Computed values

PBEsol predicts that a cluster of 3 Mo atoms on TiN(111) where the next N layer is replaced in full by O (unreacted with the surface) (remark: the same calculation in r2SCAN+rVV10 missed its lab check; an idealized termination) has an energy of the heaped or upright form less the flat-lying form of -0.01 eV.

RPA@PBEsol//r²SCAN+rVV10 predicts that a 6-atom Cu cluster on monolayer h-BN (unreacted with the surface) (remark: the flat form isn't level; not checked against measurements; its convergence wasn't tested) has an energy of the heaped or upright form less the flat-lying form of -0.13 eV.

rev-vdW-DF2 gives a 6-atom Ag cluster on 4H-SiC(0001), with one H on each top Si atom (unreacted with the surface) (remark: the same calculation in r2SCAN+rVV10 missed its lab check; a larger cell may hold a lower, longer shape) an energy of the heaped or upright form less the flat-lying form of 0.07 eV.

rev-vdW-DF2 predicts that a 3-atom molybdenum nucleus on the surface of monolayer MoS2 (unreacted with the surface) (remark: the same calculation in r2SCAN+rVV10 missed its lab check; the flat form isn't level) has an energy of the heaped or upright form less the flat-lying form of 0.14 eV.

r²SCAN+rVV10 predicts that Al_6 cluster adsorbed on Ru(0001) (unreacted with the surface) (remark: this method missed its lab check; a much lower form may have been missed; a larger cell may hold a lower, longer shape) has an energy of the heaped or upright form less the flat-lying form of 3.39 eV.

HSE06+D3(BJ)//r²SCAN+rVV10 gives Pd_4 cluster on the clean GaN(10-10) surface (unreacted with the surface) (remark: the same calculation in r2SCAN+rVV10 missed its lab check) an energy of the heaped or upright form less the flat-lying form of 0.36 eV.

RPBE predicts that a 4-atom Al cluster on bare θ-TaN(0001), ending in Ta (unreacted with the surface) (remark: the same calculation in r2SCAN+rVV10 missed its lab check; a larger cell may hold a lower, longer shape) has an energy of the heaped or upright form less the flat-lying form of 1.31 eV.

PBEsol gives Au_3/Si(100)-p(2×2), clean, asymmetric dimers (unreacted with the surface) (remark: the same calculation in r2SCAN+rVV10 missed its lab check; may include a change of the surface itself; rests on an intact structure that is metastable against reacting with the surface) an energy of the heaped or upright form less the flat-lying form of 0.94 eV.

PBEsol predicts that a 3-atom Sb cluster on α-cristobalite SiO2(101) with 4.9 single silanols per nm² (unreacted with the surface) (remark: the same calculation in r2SCAN+rVV10 missed its lab check; the flat form isn't level) has an energy of the heaped or upright form less the flat-lying form of 0.06 eV.

PBEsol predicts that a cluster of 6 Cu atoms on the clean W termination of WC(0001) (unreacted with the surface) (remark: the same calculation in r2SCAN+rVV10 missed its lab check; a larger cell may hold a lower, longer shape) has an energy of the heaped or upright form less the flat-lying form of 0.83 eV.

PBEsol gives Al_3 cluster on the clean GaAs(110) surface (unreacted with the surface) (remark: the same calculation in r2SCAN+rVV10 missed its lab check; may include a change of the surface itself; an atom lies within the surface; the flat form isn't level) an energy of the heaped or upright form less the flat-lying form of 0.55 eV.

rev-vdW-DF2 gives a supported cluster of 5 ruthenium atoms on bare β-Si3N4(0001) (unreacted with the surface) (remark: the same calculation in r2SCAN+rVV10 missed its lab check; the surface is metastable, as it has a lower form) an energy of the heaped or upright form less the flat-lying form of 1.13 eV.

HSE06+D3(BJ)//r²SCAN+rVV10 gives an adsorbed manganese cluster of 6 atoms on clean monoclinic HfO2(-111) (unreacted with the surface) (remark: the same calculation in r2SCAN+rVV10 missed its lab check; the flat form isn't level) an energy of the heaped or upright form less the flat-lying form of 0.56 eV.

r²SCAN+rVV10 gives a supported Sn_6 cluster on hydroxylated α-Al2O3(0001) at a bridging-OH density of 15.3 nm⁻² (unreacted with the surface) (remark: this method missed its lab check; the flat form isn't level) an energy of the heaped or upright form less the flat-lying form of -0.96 eV.

rev-vdW-DF2 predicts that a 3-atom Ni cluster on monolayer MoSe2 (unreacted with the surface) (remark: the same calculation in r2SCAN+rVV10 missed its lab check; rests on an intact structure that is metastable against reacting with the surface) has an energy of the heaped or upright form less the flat-lying form of 0.56 eV.

PBEsol gives a 3-atom ruthenium cluster supported on monolayer HfS2 in the 1T phase (unreacted with the surface) (remark: the same calculation in r2SCAN+rVV10 missed its lab check; a much lower form may have been missed; rests on an intact structure that is metastable against reacting with the surface; the heaped form may be barely stable, or a saddle) an energy of the heaped or upright form less the flat-lying form of 5.52 eV.

r²SCAN+rVV10 gives a cluster of 4 Mg atoms on graphene (unreacted with the surface) (remark: this method missed its lab check; a larger cell may hold a lower, longer shape) an energy of the heaped or upright form less the flat-lying form of -0.34 eV.

RPBE gives Cu_5 adsorbed on pristine CoSi2(111) with an outermost Si-Co-Si trilayer (unreacted with the surface) (remark: the same calculation in r2SCAN+rVV10 missed its lab check; a larger cell may hold a lower, longer shape) an energy of the heaped or upright form less the flat-lying form of 0.73 eV.

PBEsol gives a supported Rh_3 cluster on bare α-MoO3(010) (unreacted with the surface) (remark: the same calculation in r2SCAN+rVV10 missed its lab check; may include a change of the surface itself; an atom lies within the surface) an energy of the heaped or upright form less the flat-lying form of 0.08 eV.

PBEsol gives adsorbed Mo cluster of size n = 4 on Mo(110) (unreacted with the surface) (remark: the same calculation in r2SCAN+rVV10 missed its lab check) an energy of the heaped or upright form less the flat-lying form of 2.23 eV.

PBEsol gives a 3-atom aluminum nucleus on the surface of monolayer WSe2 (unreacted with the surface) (remark: the same calculation in r2SCAN+rVV10 missed its lab check) an energy of the heaped or upright form less the flat-lying form of 0.15 eV.

r²SCAN+rVV10 gives Co_4 cluster adsorbed on Cu(111) (unreacted with the surface) (remark: this method missed its lab check) an energy of the heaped or upright form less the flat-lying form of 0.67 eV.

rev-vdW-DF2 predicts that a 4-atom copper nucleus on the surface of monolayer MoTe2 (unreacted with the surface) (remark: the same calculation in r2SCAN+rVV10 missed its lab check) has an energy of the heaped or upright form less the flat-lying form of 0.04 eV.

RPBE gives a 4-atom Ni cluster on W(110) (unreacted with the surface) (remark: the same calculation in r2SCAN+rVV10 missed its lab check) an energy of the heaped or upright form less the flat-lying form of 1.70 eV.

PBEsol gives Au_4 cluster on the clean AlN(10-10) surface (unreacted with the surface) (remark: the same calculation in r2SCAN+rVV10 missed its lab check; a larger cell may hold a lower, longer shape) an energy of the heaped or upright form less the flat-lying form of 0.19 eV.

PBEsol predicts that Ta_6 cluster on the clean MgO(100) surface (unreacted with the surface) (remark: the same calculation in r2SCAN+rVV10 missed its lab check; the program warned about an electronic state; the flat form isn't level) has an energy of the heaped or upright form less the flat-lying form of -1.95 eV.

PBEsol predicts that a 4-atom Ru cluster on monolayer 1T-SnS2 (unreacted with the surface) (remark: the same calculation in r2SCAN+rVV10 missed its lab check; rests on an intact structure that is metastable against reacting with the surface; the flat form isn't level) has an energy of the heaped or upright form less the flat-lying form of 1.84 eV.

RPBE predicts that Ru_2 cluster on the clean ZrN(100) surface (unreacted with the surface) (remark: the same calculation in r2SCAN+rVV10 missed its lab check; the program warned about an electronic state) has an energy of the heaped or upright form less the flat-lying form of 1.68 eV.

r²SCAN+rVV10 predicts that Cu_6 cluster adsorbed on Co(0001) (unreacted with the surface) (remark: this method missed its lab check) has an energy of the heaped or upright form less the flat-lying form of 0.44 eV.

RPBE gives a supported cluster of 6 tungsten atoms on bare β-Mo2N(001) (unreacted with the surface) (remark: the same calculation in r2SCAN+rVV10 missed its lab check; rests on an intact structure that is metastable against reacting with the surface) an energy of the heaped or upright form less the flat-lying form of -0.23 eV.